Simulation summary

| formula | space group | system | method | remark | result |
|---|---|---|---|---|---|
| YTlSeTe | P-6m2 | neutral point defect V_Se, 32-atom cell | WC | - | theoretical widest gap near the Fermi level 0.544 eV; theoretical gap between filled and empty levels 0.258 eV |
| TiSn3S6Se2 | P3m1 | neutral point defect V_S (site 4 of 6), 36-atom cell, from the pure elements | HSE06+D3(BJ) | doubtful: it includes the strain energy of another functional's geometry | formation energy 1.9 eV |
| BaCaTe4 | P4/nbm | (100)-oriented surface, 13.8 Å film | r²SCAN+D3(BJ)-ATM | - | ionization energy 4.7 eV |
| IrPtCo6Ni2 | Pm | - | DFT (r2SCAN) | - | density 12.04 g/cm³; mean distance to the nearest neighbour 2.483 Å; lattice constant a 4.483 Å; lattice constant b 2.574 Å; lattice constant c 10.37 Å; β of the conventional cell 98.38 ° |
| MnFe6Ga | P-6m2 | neutral point defect V_Fe (site 1 of 2), 24-atom cell | PBEsol+DMFT | - | largest lasting moment of a d shell in the paramagnet 1.234 μB; largest instantaneous moment of a d shell 2.501 μB |
| MgSc2Ru4Al | P4/mmm | neutral point defect V_Mg, 32-atom cell | r²SCAN+D3(BJ)-ATM | - | density of states within about 0.4 eV of the Fermi level 0.977 states/eV per atom |
| Nb4W3 | - | (0001)-oriented film, about 13 Å thick ({111} on the underlying cubic axes), with V for the outermost W | mBEEF | doubtful: the result may owe much to the strain of another method's geometry | work function 4.1 eV |
| RbAuC2 | P4/mmm | (110)-oriented surface, 9.5 Å film | HSE12+SOC | - | electron affinity 2.3 eV |
| NbSn2S6 | R-3 | neutral point defect Li_i, 36-atom cell | vdW-DF | - | density of states within about 0.4 eV of the Fermi level 0.251 states/eV per atom |
| KGeTe3 | P-1 | Sr substituting for K, 1 in 6 | DFT-PBEsol | - | substitution energy -1.0 eV |
| Zr2Ti6Si7Ge | Cm | neutral point defect V_Si (site 2 of 5), 32-atom cell | hybrid DFT (HSE06) | - | density of states within about 0.4 eV of the Fermi level 0.392 states/eV per atom |
| Au7Cd2Ga2 | C2/m | - | hybrid DFT (HSE06) | - | formation energy -0.1 eV per atom |
| ZrMoGe | Pnma | (100)-oriented surface, 10.5 Å film | DFT (r2SCAN) | - | work function 3.0 eV |
| V2W | Fd-3m | neutral vanadium-on-W antisite, 24-atom cell, W-rich | rev-vdW-DF2 | doubtful: it includes the strain energy of another functional's geometry | formation energy 0.3 eV |
| thortveitite-type indium disilicate | - | point defect Au_In, 1 in 6 | vdW-DF-C09 | - | theoretical gap between filled and empty levels 1.006 eV |
| Ca2Zn3Ge | Pmc2_1 | (110)-oriented surface, 7.6 Å film | BEEF-vdW | - | density of states within about 0.2 eV of the Fermi level 0.612 states/eV per atom |